VSiF7 [C2/c, monoclinic] was studied in r2SCAN+U+rVV10, where its density ρ equals 3.24 g/cm^3 and its E_hull (compound itself excluded from the hull) equals 49 meV atom⁻¹.
Within r²SCAN, Na3AgCd2Bi2O [Immm, orthorhombic] is found to have a magnetization M of 0.00 μB/atom.
Within r²SCAN, Cu2Au4O3 [Pm, monoclinic] is found to have a heat of formation of -0.36 eV atom⁻¹.
ZnTiSb2O6 [Pc, monoclinic] was studied in r2SCAN+rVV10, where its heat of formation equals -2.01 eV atom⁻¹.
The (0001) facet of Fe3GaSb2 [P6/mmm, hexagonal] was studied in r²SCAN, where its vacuum work function equals 4.66 eV.
Within r²SCAN, SrNi5 [Cmcm] is found to have an average volume per atom of 15.1 Å³/atom.
Within r²SCAN, Ag2PbCdO4 [C2/m, monoclinic] is found to have a magnetization M of 0.00 μB/atom.
Within r²SCAN, NiZrN2 [P4/mmm, tetragonal] is found to have a largest local moment of 1.36 Bohr magnetons, a Js of 0.00 T, an abs((N_↑ − N_↓)/(N_↑ + N_↓)) at EF of 0.00 % and a FM stabilisation energy against the most favourable competing order of -256.5 meV per magnetic atom.